First-principles data

the gas-phase dissociative electron attachment e⁻ + RhHCl2 → RhCl2 + H⁻; ωB97M-V//ωB97X-D3(BJ) (remark: not checked against measurements; a ground state's spin is unsure); thermochemical reaction threshold ΔE(0 K) 1.48 eV
the gas-phase ion-pair formation e⁻ + BH2(NCO) → BH(NCO)⁺ + H⁻ + e⁻; ωB97M-V//ωB97X-D3(BJ) (remark: not checked against measurements); thermochemical reaction threshold ΔE(0 K) 10.46 eV
gas-phase dissociative ionization e⁻ + Hf(EtCp)(NMe2)3 → Hf(NMe2)3⁺ + EtCp + 2 e⁻; r2SCAN-D4//ωB97X-D3(BJ) (remark: not checked against measurements); thermochemical reaction threshold ΔE(0 K) 9.30 eV
the gas-phase dissociative electron attachment e⁻ + OsBr4 → OsBr3⁻ + Br; r2SCAN-D4//ωB97X-D3(BJ) (remark: not checked against measurements; a ground state's spin is unsure); thermochemical reaction threshold ΔE(0 K) -0.07 eV
Rh⁻ formation from gaseous Rh(NO) by electron attachment with loss of neutral NO; B2GP-PLYP-D3(BJ)//ωB97X-D3(BJ) (remark: not checked against measurements; an atom's spin-orbit lowering may be too small); thermochemical reaction threshold ΔE(0 K) 2.32 eV
the gas-phase dissociative electron attachment e⁻ + MoCp2Br2 → MoCp2Br + Br⁻; ωB97M-V//ωB97X-D3(BJ) (remark: not checked against measurements); thermochemical reaction threshold ΔE(0 K) -0.96 eV
the gas-phase dissociative ionization e⁻ + GaF3(OMe2) → GaF3 + Me2O⁺ + 2 e⁻; ωB97M-V//ωB97X-D3(BJ) (remark: not checked against measurements); thermochemical reaction threshold ΔE(0 K) 11.03 eV
the gas-phase dissociative electron attachment e⁻ + ZnMe(NHMe) → ZnMe + NHMe⁻; B2GP-PLYP-D3(BJ)//ωB97X-D3(BJ) (remark: not checked against measurements); thermochemical reaction threshold ΔE(0 K) 2.88 eV
gas-phase dissociative electron attachment e⁻ + Zr(NEtMe) → Zr + NEtMe⁻; CCSD(T)//ωB97X-D3(BJ) (remark: not checked against measurements; a ground state's spin is unsure; an atom's spin-orbit lowering may be too small); thermochemical reaction threshold ΔE(0 K) 2.98 eV
gas-phase dissociative electron attachment e⁻ + 1,3-C4H6 → CH2CHCHCH⁻ + H, parent molecule: 1,3-butadiene; B2GP-PLYP-D3(BJ)//ωB97X-D3(BJ) (remark: not checked against measurements); thermochemical reaction threshold ΔE(0 K) 3.66 eV
the gas-phase ion-pair formation e⁻ + TaCl3 → TaCl2⁺ + Cl⁻ + e⁻; PBE0-D3(BJ)//ωB97X-D3(BJ) (remark: not checked against measurements; a ground state's spin is unsure); thermochemical reaction threshold ΔE(0 K) 8.99 eV
gas-phase dissociative ionization e⁻ + Zn(CH2SiMe3)Cl → ZnCl + CH2SiMe3⁺ (rearranged) + 2 e⁻; PBE0-D3(BJ)//ωB97X-D3(BJ) (remark: not checked against measurements); thermochemical reaction threshold ΔE(0 K) 9.53 eV
EI fragmentation H3PO3 + e⁻ → [OH]⁺ + HOPHO + 2e⁻ (gas phase), parent molecule: phosphonic acid; PBE0-D3(BJ)//ωB97X-D3(BJ) (remark: not checked against measurements); thermochemical reaction threshold ΔE(0 K) 17.84 eV
gas-phase ion-pair formation e⁻ + BCl(OiPr) → BCl⁻ + OiPr⁺ (rearranged) + e⁻; CCSD(T)//ωB97X-D3(BJ) (remark: not checked against measurements); thermochemical reaction threshold ΔE(0 K) 9.92 eV
the gas-phase dissociative electron attachment e⁻ + CF2I2 → CF2I⁻ + I; B2GP-PLYP-D3(BJ)//ωB97X-D3(BJ) (remark: not checked against measurements); thermochemical reaction threshold ΔE(0 K) -0.41 eV
gas-phase dissociative electron attachment e⁻ + Al(NEt2)2 → Al(NEt2) + NEt2⁻; B2GP-PLYP-D3(BJ)//ωB97X-D3(BJ) (remark: not checked against measurements); thermochemical reaction threshold ΔE(0 K) 1.32 eV
gas-phase ion-pair formation e⁻ + HfI(NMe2)3 → HfI(NMe2)2⁺ + NMe2⁻ + e⁻; PBE0-D3(BJ)//ωB97X-D3(BJ) (remark: not checked against measurements); thermochemical reaction threshold ΔE(0 K) 9.64 eV
the gas-phase dissociative electron attachment e⁻ + AuCl(PH3) → Au(PH3) + Cl⁻; PBE0-D3(BJ)//ωB97X-D3(BJ) (remark: not checked against measurements); thermochemical reaction threshold ΔE(0 K) 0.91 eV
gas-phase ion-pair formation e⁻ + MgCp(NHMe) → Mg(NHMe)⁺ + Cp⁻ + e⁻; ωB97M-V//ωB97X-D3(BJ) (remark: not checked against measurements); thermochemical reaction threshold ΔE(0 K) 8.75 eV
the gas-phase dissociative electron attachment e⁻ + MnMe(CO) → MnMe⁻ + CO; CCSD(T)//ωB97X-D3(BJ) (remark: not checked against measurements; spin-contaminated; a structure keeps a stray imaginary mode); thermochemical reaction threshold ΔE(0 K) -0.36 eV
the gas-phase ion-pair formation e⁻ + SiF3O → SiF3⁺ + O⁻ + e⁻; ωB97M-V//ωB97X-D3(BJ) (remark: not checked against measurements); thermochemical reaction threshold ΔE(0 K) 12.55 eV
ion-pair production in the gas phase (e + MoO2F → MoOF⁺ + O⁻ + e); PBE0-D3(BJ)//ωB97X-D3(BJ) (remark: not checked against measurements); thermochemical reaction threshold ΔE(0 K) 13.21 eV
gas-phase dissociative ionization e⁻ + PHEt → PEt + H⁺ + 2 e⁻; PBE0-D3(BJ)//ωB97X-D3(BJ) (remark: not checked against measurements); thermochemical reaction threshold ΔE(0 K) 16.77 eV
gas-phase dissociative ionization e⁻ + CuCp(C2Me2) → Cu(C2Me2) + Cp⁺ + 2 e⁻, C2Me2: 2-butyne; PBE0-D3(BJ)//ωB97X-D3(BJ) (remark: not checked against measurements); thermochemical reaction threshold ΔE(0 K) 11.71 eV